| Formula | Symmetry | System | Theory | Electronic density of states near the Fermi level (within about 0.2 eV) [states/eV per atom] | Mean in-plane normal stress in the tension-positive convention [GPa] |
|---|---|---|---|---|---|
| CaCu5 | P6/mmm, hexagonal | (0001) in-plane biaxial strain of +1.5%, no out-of-plane cell relaxation | DFT-r2SCAN | 0.394 | 2.830 |